Simulation summary

Task: estimate the DFT-r2SCAN result for In solute atom at the Σ9 (221) symmetric tilt grain boundary about the [1-10] axis in body-centred cubic Mo (one solute per 0.89 nm² of boundary area) (remark: this method missed its lab check).
Answer: impurity segregation energy from substitutional solution in bulk molybdenum, energetically most favourable site (negative if bound) -1.26 eV